SiBr4 + HCOOH → SiBr3OCHO + HBr (gas-phase protonolysis) | r2SCAN-D4//ωB97X-D3(BJ) | enthalpy change of the reaction at 298 K -1.1 kJ mol⁻¹
bimolecular gas-phase exchange ZrF4 + Al(CH3)3 → Zr(CH3)F3 + Al(CH3)2F | PW6B95-D3(BJ)//ωB97X-D3(BJ) (remark: not checked against measurements) | enthalpy change of the reaction at 298 K 14.9 kJ mol⁻¹
gas-phase reaction Si5H12 + HF → Si(SiH3)3F + SiH4 | r2SCAN-D4//PBE0-D3(BJ) (remark: not checked against measurements) | reaction enthalpy ΔHr at T = 298 K -83.1 kJ mol⁻¹
bimolecular gas-phase exchange CoCl2 + BH3 → CoHCl + BH2Cl | r2SCAN-D4//ωB97X-D3(BJ) (remark: not checked against measurements) | enthalpy change of the reaction at 298 K 64.3 kJ mol⁻¹
the gas-phase reaction MoCp(CO)2(NO) → MoCp(CO)(NO) + CO | CCSD(T)//PBE0-D3(BJ) (remark: the same calculation in ωB97M-V missed its lab check; a ground state's spin is unsure) | reaction enthalpy ΔrH at T = 298 K 205.7 kJ mol⁻¹
gas-phase reaction Al(CH3CH(CH3)O)(N(CH3)2)2 → AlH(N(CH3)2)2 + CH3C(CH3)O | r2SCAN-D4//PBE0-D3(BJ) (remark: not checked against measurements) | reaction enthalpy ΔrH at T = 298 K 173.6 kJ mol⁻¹
gas-phase reaction Ru(hfac)2(CO)2 + H2 → RuH(hfac)(CO)2 + Hhfac, hfac: hexafluoroacetylacetonato | ωB97M-V//PBE0-D3(BJ) (remark: not checked against measurements) | reaction enthalpy ΔHr at T = 298 K 76.7 kJ mol⁻¹ | ΔGr at 298 K and 1 bar 48 kJ mol⁻¹ | ΔGr at 500 K and 1 bar 27 kJ mol⁻¹ | ΔGr at 700 K and 1 bar 7 kJ mol⁻¹
protonolysis channel of the gas-phase ScCl3 + (CH3)3CNH2 reaction leading to Sc((CH3)3CNH)Cl2 + HCl | CCSD(T)//ωB97X-D3(BJ) (remark: the same calculation in ωB97M-V missed its lab check on transition metals' reaction enthalpies) | enthalpy change of the reaction at 298 K 75.3 kJ mol⁻¹
gas-phase reaction SiHCl3 → SiHCl2 + Cl | RPBE//PBE0-D3(BJ) (remark: not checked against measurements) | reaction enthalpy ΔrH at T = 298 K 416.9 kJ mol⁻¹
bimolecular gas-phase exchange TaI5 + AlCl3 → TaClI4 + AlCl2I | r2SCAN-D4//ωB97X-D3(BJ) (remark: not checked against measurements) | enthalpy change of the reaction at 298 K -6.8 kJ mol⁻¹
the gas-phase oxidative addition IrCl(CO)2 + H2O → IrH(OH)Cl(CO)2 | ωB97M-V//ωB97X-D3(BJ) (remark: this method missed its lab check on transition metals' reaction enthalpies) | enthalpy change of the reaction at 298 K -42.8 kJ mol⁻¹ | Gibbs free energy change for the reaction at 100 °C and 1 bar 15.8 kJ mol⁻¹ | Gibbs free energy change for the reaction at 200 °C and 1 bar 31.4 kJ mol⁻¹ | Gibbs free energy change for the reaction at 300 °C and 1 bar 46.8 kJ mol⁻¹ | Gibbs free energy change for the reaction at 400 °C and 1 bar 61.9 kJ mol⁻¹
the gas-phase reaction HCOOH → COOH + H | rev-vdW-DF2//PBE0-D3(BJ) (remark: not checked against measurements) | reaction enthalpy ΔrH at T = 298 K 402.5 kJ mol⁻¹
gas-phase reaction Mg(EtCp)2 + NH3 → Mg(EtCp)(NH2) + EtCpH | PBE0-D3(BJ) (remark: not checked against measurements) | reaction enthalpy ΔHr at T = 298 K 100.2 kJ mol⁻¹ | reaction entropy at 298 K and 1 bar 64 J/(mol K)
gas-phase reaction Cu(NMe2) → CuH + MeN=CH2 | ωB97M(2)//PBE0-D3(BJ) (remark: not checked against measurements) | reaction enthalpy ΔHr at T = 298 K 69.7 kJ mol⁻¹
gas-phase reaction HfI4 + C6H5OH → Hf(OC6H5)I3 + HI, second reactant: a molecular model of a phenolic hydroxyl; surface modeled: an oxidised carbon mask, or a resist | r2SCAN-D4//ωB97X-D3(BJ) (remark: not checked against measurements) | enthalpy change of the reaction at 298 K -17.5 kJ mol⁻¹
gas-phase reaction Ti(OtBu)4 + NH3 → Ti(NH2)(OtBu)3 + tBuOH | ωB97M(2)//PBE0-D3(BJ) (remark: not checked against measurements) | reaction enthalpy ΔHr at T = 298 K 79.2 kJ mol⁻¹